DFT results

| Crystal | Case | Method | Remark | φ(r = 0.6 Å) | φ(r = 0.7 Å) | φ(r = 0.8 Å) |
|---|---|---|---|---|---|---|
| neutral Fe atom interacting with a neutral Zr atom in vacuum | lowest state found, E_int/Vnn, with Vnn the nuclear repulsion energy | scalar-relativistic r²SCAN | not checked against measurements | 0.0379 | 0.0246 | 0.0154 |
| neutral Al atom interacting with a neutral Os atom in vacuum | lowest state found, E_int/Vnn, with Vnn the nuclear repulsion energy | scalar-relativistic r²SCAN | not checked against measurements | 0.0329 | 0.0226 | 0.0159 |